DFT results

Calculations on RbP7 (Pbcm) with r2SCAN+rVV10 yield a mean Bader charge (Rb) of 0.83 e and a mean Bader charge (P) of -0.12 e.
With r²SCAN, we obtain for tetragonal Cs2K2TeO5 (P42/mnm) a gap slope with pressure of 87.3 meV/GPa, a calculated gap slope with log volume of -3.45 eV, a calculated least direct gap slope with log volume of -3.49 eV and a hydrostatic bulk modulus of 39.5 GPa.
With r²SCAN, we obtain for trigonal CsKTeO3 (P-3m1) a mean Bader charge (Cs) of 0.85 e, a mean Bader charge (K) of 0.87 e, a mean Bader charge (Te) of 2.11 e and a mean Bader charge (O) of -1.28 e.
With r²SCAN, we obtain for tetragonal La2IrZn3Ge4 (P-4m2) an electrons per atom (filled shells, Zn 3d) of 9.9, a band centre from the Fermi level (filled shells, Zn 3d) of -7.95 eV, an electrons per atom (filled shells, Ge 4s) of 1.5, a band centre from the Fermi level (filled shells, Ge 4s) of -8.92 eV, an electrons per atom (filled shells, Ge 4p) of 3.2 and a band centre from the Fermi level (filled shells, Ge 4p) of -3.40 eV.
With r2SCAN+rVV10 shifted to the HSE06 gap, we obtain for La2SiCl2 (P-3m1) a refractive index at 589 nm (across c) of 2.08 and a refractive index at 589 nm (along c) of 3.51.
Calculations on cubic Cs2Sr2(CO3)3 (I213) with r²SCAN yield a shear modulus of 17.2 GPa, a Young's modulus of 45.5 GPa, a Poisson ratio of 0.32, a density of 4.05 g/cm³, a hydrostatic bulk modulus of 43.3 GPa and a universal anisotropy index of 1.2.
Calculations on rhombohedral Sr6Rh5O15 (R32) with r²SCAN yield a mean electron effective mass of 26.00 electron masses.
With r2SCAN shifted to the HSE06 gap, we obtain for tetragonal Hf2Ni2GaSb (I-42d) a refractive index at long wavelengths of 4.41, an electronic permittivity of 19.5, a refractive index at 589 nm of 4.55, a birefringence at long wavelengths of 0.003, a birefringence at 589 nm of 0.312 and an onset of direct absorption at 1 per μm of 0.94 eV.